Calculated properties

tetragonal In$_{2}$GaNAs$_{2}$ in No. 119 / PET-MAD-S 1.6+D3(BJ) (machine-learned potential) / bulk modulus 80 GPa
orthorhombic Ni$_{7}$Pt$_{2}$Fe$_{3}$ in No. 47 / DFT-PBE / density of states within about 0.4 eV of the Fermi level 0.924 states/eV per atom / spin polarisation near the Fermi level -55.97 % / largest spin moment on one atom 3.024 μB
hexagonal IrRu in No. 187, (0001) in-plane biaxial strain of -2% / rev-vdW-DF2 / density of states within about 0.2 eV of the Fermi level 0.912 states/eV per atom / mean Fermi velocity 5.627 10⁵ m/s / energy relative to the unstrained cell 27.80 meV/atom / mean in-plane stress, positive in tension -16.61 GPa
MgNi2O3 in P-3m1, -1% biaxial strain in the (0001) plane / DFT-PBEsol / volume 9.0 Å³/atom
CuAsBr4 in C2/m / DFT-HSE06 / theoretical smallest direct gap 1.510 eV
monoclinic Pd$_{3}$PtGe$_{2}$Ga$_{2}$ in No. 6 / DFT-PBEsol / density 10.62 g/cm³ / mean distance to the nearest neighbour 2.492 Å / lattice constant a 5.761 Å / lattice constant b 3.413 Å / lattice constant c 6.358 Å / β of the conventional cell 90.05 °
monoclinic Sn$_{3}$Cu$_{2}$Ag$_{10}$Sb in No. 6, [010] axis strained uniaxially by -0.8% / DFT-r2SCAN / volume 18.2 Å³/atom
monoclinic WTa$_{2}$C$_{3}$ in No. 12 / r2SCAN+SOC / density of states within about 0.4 eV of the Fermi level 0.347 states/eV per atom
tetragonal Pb$_{2}$LuAsS$_{6}$ in No. 123 / DFT-PBE / volume 25.3 Å³/atom
magnesite (MgCO3) in R-3c / GW (G₀W₀@PBE) / theoretical smallest direct gap 8.776 eV
trigonal Sn$_{2}$VS$_{3}$Se$_{3}$ in No. 156, -3.6% [1$\bar{1}$00] uniaxial strain, lateral dimensions fixed / PBE+D3(BJ) / theoretical band gap 0.00 eV
tetragonal Sn$_{2}$Hf$_{4}$SiGeO$_{16}$ in No. 115, [110] axis strained uniaxially by +1.6% / HSE06@PBE / theoretical smallest direct gap 5.160 eV
trigonal ZnCdSSe in No. 156, biaxially strained by +2% in the (0001) plane, cell otherwise fixed / PET-OMat-S (machine-learned potential) / lowest optical phonon at the zone centre (negative if imaginary) 49.89 cm⁻¹
ZnSiS$_{3}$, sheet, keeping the CdSiS$_{3}$ lattice / DFT-HSE06 / theoretical band gap 0.00 eV
monoclinic PtHfSe$_{4}$ in No. 10, (100) in-plane biaxial strain of +2% / PET-OMAD-S+D3(BJ) (machine-learned potential) / volume 21.1 Å³/atom
tetragonal Al$_{2}$Ga$_{2}$PAs$_{3}$ in No. 115 / DFT-PBEsol (remark: doubtful) / static dielectric constant 13.0